Calculations on a neutral O vacancy in Ca2Ti3O8 (space group C2/m) with r²SCAN yield a vacancy-induced change in total magnetic moment of 1.75 Bohr magnetons.
With r2SCANh, we obtain for a neutral vacant tellurium site (Va_Te) in YInTe2 (space group R-3m, no. 166) a vacancy-induced change in total magnetic moment of 0.00 Bohr magnetons.
With r2SCAN+rVV10, we obtain for a neutral vacant tellurium site (Va_Te) in PbY2Te4 (space group P2/m, no. 10) a vacancy-induced change in total magnetic moment of 0.00 Bohr magnetons.
Calculations on a neutral vacant oxygen site (Va_O) in Y2HfO5 (space group Cmcm, no. 63) with r²SCAN yield a vacancy-induced change in total magnetic moment of 0.00 Bohr magnetons.
With r²SCAN, we obtain for a neutral Cu vacancy in CuGa2AsTe2 (space group I-4m2) a vacancy-induced change in total magnetic moment of 0.00 Bohr magnetons.
Calculations on a neutral vacant zinc site (Va_Zn) in TiPtZn2 (space group Cmcm, no. 63) with r²SCAN yield a vacancy-induced change in total magnetic moment of 0.00 Bohr magnetons.
With r²SCAN, we obtain for a neutral vacant aluminum site (Va_Al) in LaPtAl4 (space group Cmcm, no. 63) a vacancy-induced change in total magnetic moment of 0.00 Bohr magnetons.
Calculations on a neutral vacant copper site (Va_Cu) in CuGePS (space group R3m, no. 160) with r²SCAN yield a vacancy-induced change in total magnetic moment of 0.00 Bohr magnetons.
With r²SCAN, we obtain for a neutral vacant oxygen site (Va_O) in MgSc2O4 (space group Fd-3m, no. 227) a vacancy-induced change in total magnetic moment of 0.00 Bohr magnetons.
Calculations on a neutral vacant indium site (Va_In) in Ag2In2TeSe3 (space group C2, no. 5) with r²SCAN yield a vacancy-induced change in total magnetic moment of 0.00 Bohr magnetons.
Calculations on a neutral Zn vacancy in Ag2ZnSnTe4 (space group I-4) with r²SCAN yield a vacancy-induced change in total magnetic moment of 0.00 Bohr magnetons.
With r²SCAN, we obtain for a neutral vacant antimony site (Va_Sb) in PdInSb (space group F-43m, no. 216) a vacancy-induced change in total magnetic moment of 0.00 Bohr magnetons.
Calculations on a neutral Ho vacancy in HoPtIn (space group P-62m) with r²SCAN (remark: 4f moments left out) yield a vacancy-induced change in total magnetic moment of 0.00 Bohr magnetons.
Calculations on a neutral vacant nitrogen site (Va_N) in Zr3InN (space group Cmcm, no. 63) with r²SCAN yield a vacancy-induced change in total magnetic moment of 0.00 Bohr magnetons.
Calculations on a neutral Al vacancy in CaPtAl2 (space group Cmcm) with r²SCAN yield a vacancy-induced change in total magnetic moment of 0.00 Bohr magnetons.
Calculations on a neutral vacant selenium site (Va_Se) in Al2Te2Se (space group Imm2, no. 44) with r2SCAN+rVV10 yield a vacancy-induced change in total magnetic moment of 0.00 Bohr magnetons.